Calculated properties

Within GGA-PBEsol, GeSiC in Imm2 (-1.5% uniaxial strain along [100]) (remark: without LO-TO splitting) is found to have a highest phonon wavenumber at q = 0 (without LO–TO splitting) of 681 cm⁻¹.
Within PET-OMAD-S (machine-learned potential), LaMo2Ga2C in P4/mmm is found to have a B0 of 145 GPa.
Within r²SCAN, tetragonal AgBS2 in I-42d, No. 122 is found to have a conduction-band effective mass of 0.37 m_0.
Within rVV10, monoclinic Mg6SSe2Te3 in Pm, No. 6 (+1.2% (100) biaxial strain) is found to have a calculated direct gap Eg,dir of 1.836 eV.
tetragonal NaMgSb in P4/nmm, No. 129 was studied in TASK, where its calculated bandgap equals 2.45 eV.
Within HSE06, hexagonal AgCu6Ge in P-6m2, No. 187 (remark: doubtful: it includes the strain energy of another functional's geometry) is found to have a ΔHf of 0.02 eV atom⁻¹.
Within HSE06+D3(BJ), monoclinic ZrSn2S2Se4 in C2/m, No. 12 (P = 1 GPa) is found to have a calculated bandgap of 0.75 eV.
Within r²SCAN, Cd6S2Te3Se in Cm is found to have a lowest zone-center optical phonon frequency (negative if imaginary) of 25.58 cm⁻¹.
Within SevenNet-0 (machine-learned potential), orthorhombic Ga2BiSbO8 in Cmmm, No. 65 is found to have a ΔHf of -1.41 eV atom⁻¹.
SrPd2Pt2Ag in Imm2 was studied in HSE06, where its calculated bandgap equals 0.00 eV.
tetragonal Ba2In2O5 in I-42m, No. 121 was studied in r²SCAN, where its static dielectric constant κ equals 16.1.
tetragonal TaNbCu3Ru3 in P4mm, No. 99 was studied in r²SCAN, where its ρ_calc equals 11.40 g cm⁻³, its mean NN distance equals 2.605 Å, its a-axis lattice constant equals 3.883 Å, its unit cell dimension c equals 7.414 Å and its ⟨d⟩ from the Ru site to its 12 NNs equals 2.720 Å.